First-principles data

TASK run on Ga vacancy near the interface of Al2O3 on GaN(0001), 6.1 Å into the GaN from interface 1 (Ga-face (0001) GaN against Al₂O₃), site bonded to 4 N (remark: one site in one model; the same calculation in HSE06 missed its lab check) finished: 0/-1 CTL relative to the GaN VBM = 0.93 eV, -1/-2 CTL relative to the GaN VBM = 1.34 eV, -2/-3 CTL relative to the GaN VBM = 1.75 eV
transition-state theory on r2SCAN+rVV10 run on amorphous HfO2 with 6.7 OH per nm², reaction [C2H5O]* + Hf(OtBu)4 → OtBu* + [C2H5O]Hf(OtBu)3 (Hf(OtBu)4 = tetrakis(tert-butoxo)hafnium) at a full inhibitor layer of ethanol (bound by EtOH + OH* → C2H5O* + H2O; 5.9 per nm²), 1.19 nm² cell, gas at 10 Pa (remark: not checked against measurements; crowded by its periodic images; from a constrained structure, not a true saddle; in the adsorbed product the ligand only bridges to the surface; one patch of a glass that a learned potential made; the constraint may raise the top; the separated products may be too high; with estimated vibrations) finished: log10(net TOF / s⁻¹) at 150 °C, without competing reactions = -31.6, log10(net TOF / s⁻¹) at 250 °C, without competing reactions = -27.1, log10(net TOF / s⁻¹) at 350 °C, without competing reactions = -24.1
r2SCAN-D4//ωB97X-D3(BJ) run on gas-phase dissociation ZnMe2(NH3) → ZnMe(NH3) + CH3 (remark: not checked against measurements) finished: bond strength (BDE, 0 K) = 2.95 eV
ωB97M-V//ωB97X-D3(BJ) run on gaseous MoBr2(CO)3, name: dibromotricarbonylmolybdenum (remark: not checked against measurements; spin-contaminated) finished: first VDE of the corresponding monoanion = 3.85 eV
RPBE//rev-vdW-DF2 run on Mo(cyclo[CCHCHCHCH])Cp adsorbed on Si-terminated Mo5Si3(110) (remark: the same calculation in rev-vdW-DF2 missed its lab check) finished: reaction energy of formation from solid molybdenum, gaseous CH₄ and gaseous H₂ = 12.39 eV
r2SCAN on HSE06 geometries run on α-quartz silica, pair made of carbon substituting for silicon and fluorine substituting for oxygen, charge 0, spin 1/2, about C1 symmetry, nucleus: O with 1 C at 1.36 Å and 1 Si at 1.64 Å, 1.36 Å from the atom with the most spin (remark: in a test radical the isotropic part was over 25% off the all-electron value) finished: ¹⁷O Fermi contact term = -20.9 MHz, anisotropic part b of the ¹⁷O hyperfine interaction (A∥ = a_iso + 2b) = -17.3 MHz
RPBE on r2SCAN geometries run on copper [Fm3̄m, cubic], W substituting for Cu at the unstable stacking fault for 1/6[112̄] slip on (111) (remark: not checked against measurements) finished: ΔE_seg (site adjacent to the fault plane, nearest position, negative = segregation favored) = 0.023 eV, minimum segregation energy among sites near the fault, negative if attractive = -0.002 eV
dielectric-dependent range-separated hybrid r2SCAN run on vacancy–impurity complex In_B–V_N in 2D h-BN (free-standing monolayer) (remark: the conduction band edge is a weakly bound state; such values missed their lab check) finished: (+1/0) thermodynamic transition level below the conduction band edge = 4.99 eV, (0/-1) thermodynamic transition level below the conduction band edge = 2.94 eV
LAK on r2SCAN geometries run on a-In–Ga–Zn–O with cation ratio In:Ga:Zn = 5:1:6, O atom (bonded to 2 In and 2 Zn at 2.07 to 2.24 Å), quenched structure 4, no defects (remark: such values missed their lab check; a learned potential made the glass) finished: electric quadrupole coupling constant C_Q of the O-17 nucleus = -3.57 MHz
transition-state theory on r2SCAN+rVV10 run on amorphous Al₂O₃ with 7.2 OH/nm², 2,2,6,6-tetramethyl-3,5-heptanedione (enol) adsorbed, 2.22 nm² periodic slab, gas held at 10 Pa (remark: not checked against measurements; one patch of a glass that a learned potential made; the slab has a lower form) finished: log₁₀ of the equilibrium fractional surface coverage of the undissociated molecule at 250 °C, reactions excluded = -1.7
rev-vdW-DF2 run on splitting of chemisorbed SiFI into adsorbed SiF and an iodine adatom on Si-terminated NiSi₂(111) (remark: not checked against measurements) finished: energy of reaction with all species adsorbed separately = -0.13 eV
r2SCAN+rVV10 run on otherwise clean Si₀.₇₅Ge₀.₂₅(001)(2×1) of an unrelaxed epilayer lattice-locked to silicon, −1.0% biaxial strain, reaction H* + H* → H2(g) (recombinative desorption) at the two atoms of one dimer (Si-H and Ge-H), surface cell area 2.36 nm² (remark: one random arrangement of the alloy; other bonds change too; the surface rearranged as it relaxed) finished: change in activation barrier due to zero-point energy = -0.10 eV, change in zero-point energy on reaction to the separated products = -0.15 eV
HISS run on hexagonal gallium nitride, pair made of germanium substituting for gallium and the hydrogen interstitial, total spin moment of 1 μB in the +1 charge state and 0 μB in the 0 charge state, with a metastable structure in the +1 charge state (remark: one charge is never the lowest (negative U); the pair isn't bound at some charges; such values missed their lab check) finished: E(q = +1, R_eq of q = 0) − E(q = +1, R_eq of q = +1) = 1.18 eV, Huang–Rhys factor on the q = +1 potential energy surface, starting from the q = 0 structure = 27, effective harmonic phonon energy of the q = +1 potential energy curve in the +1/0 configuration coordinate diagram = 40 meV, E(q = 0, R_eq of q = +1) − E(q = 0, R_eq of q = 0) = 1.41 eV, Huang–Rhys factor on the q = 0 potential energy surface, starting from the q = +1 structure = 26, effective harmonic phonon energy of the q = 0 potential energy curve in the +1/0 configuration coordinate diagram = 52 meV
r2SCAN run on amorphous In-Ga-Zn oxide (In:Ga:Zn = 3:1:2), O atom (bonded to 3 In and 1 Zn; 2.89 Å from the defect) at an O vacancy holding one H (charge +1; as H on metal; the missing O was bonded to 3 In and 1 Zn; nearest metals Zn at 1.8 Å, In at 2.1 Å, In at 2.5 Å, In at 2.6 Å and Zn at 3.6 Å) (remark: such values missed their lab check; a learned potential made the glass; the sign means little, as η is near 1) finished: electric quadrupole coupling constant C_Q of the O-17 nucleus = 2.62 MHz, EFG asymmetry parameter η = 0.97
ωB97M-V//ωB97X-D3(BJ) run on gaseous ZnEt(NMe2), name: (dimethylamido)(ethyl)zinc (remark: a structure keeps a stray imaginary mode) finished: E(cation//cation) − E(cation//neutral) = -0.19 eV
harmonic transition-state theory on r2SCAN+rVV10//rev-vdW-DF2 run on the reaction AlBrI* → AlBr* + I* on Al/Sc-terminated Al3Sc(111) (remark: the same calculation in rev-vdW-DF2 missed its lab check on barriers) finished: 200 °C forward rate constant, log10(k/s⁻¹) = 12.0, 300 °C forward rate constant, log10(k/s⁻¹) = 12.1, 400 °C forward rate constant, log10(k/s⁻¹) = 12.2, common logarithm of the rate constant of the back reaction in s⁻¹ per site, at 300 °C and unit coverages = 9.5
r2SCAN run on Ce-alloyed polar Pca2₁ HfO₂ with Ce on 37.5% of cation sites, no applied stress, random alloy modelled by one Hf₂₀Ce₁₂O₆₄ SQS, single-domain, axis convention: 1 the longest axis, 3 parallel to P on the fluorite-referenced branch (remark: not checked against measurements; the polar phase is strongly distorted) finished: elastic stiffness constant C44 = 71 GPa, elastic stiffness constant C55 = 55 GPa, elastic stiffness constant C66 = 81 GPa
scalar-relativistic ωB97M-V run on two-atom system of uncharged La and Hg in free space, for the lowest-energy unrestricted determinant found (remark: unlike r2SCAN's) finished: net number of unpaired spins at a separation of 0.8 Å = 5, net number of unpaired spins at a separation of 1 Å = 3
CCSD(T)//ωB97X-D3(BJ) run on I⁺ fragment ion production via e⁻ + SnCl₃I → SnCl₃ + I⁺ + 2e⁻ in the gas phase (remark: not checked against measurements) finished: thermodynamic energy threshold E_thr at 0 K = 12.69 eV
r2SCAN-D4//ωB97X-D3(BJ) run on gas-phase dissociation RhCp(PMe3) → RhCp + PMe3 (remark: not checked against measurements; a ground state's spin is unsure) finished: bond strength (BDE, 0 K) = 2.23 eV
r2SCAN+rVV10//rev-vdW-DF2 run on the reaction Zn(C2H5)2* + MoO2F2* → Zn(C2H5)2F* + MoO2F* on Mo(110) (remark: this method puts whole depositions too far uphill; a bond is so stretched that an adsorbate may be little more than its pieces) finished: energy of reaction with all species adsorbed separately = -0.14 eV
r2SCAN+rVV10 run on amorphous silicon oxycarbide with 9% C and no H (modelled as Si42C10O64), one NH3 molecule, at one cell's lowest site, centred 2.29 Å from the nearest atom of the undisturbed glass, closest contact N to Si 1.96 Å (remark: not checked against measurements; the glass is a bond-switching model; for the intact gas, which may also react with the glass) finished: E_sol (vs. free gas, < 0 if bound) = -1.35 eV, zero-point vibrational energy (ZPVE) correction to the solution energy = 0.16 eV
rev-vdW-DF2//r2SCAN+rVV10 run on CF₄ on Si(100)-(2×1) where every dimer carries one OH on one atom and one H on the other, the OH always on the same side of the row, adsorbed as the whole molecule, 0.85 per square nanometre (remark: not checked against measurements) finished: adsorption energy, negative when adsorption is favourable = -0.16 eV
B3LYP-D4/C-PCM with no outer waters run on C₁₀H₁₇N₂O₈ monocation in an aqueous medium, singlet, protonated at amine N ×2 and carboxyl O ×3; ligand, in any protonation state: ethylenediaminetetraacetate finished: O–H bond length of the H with the most positive partial charge = 0.978 Å, zero-point energy = 785.1 kJ/mol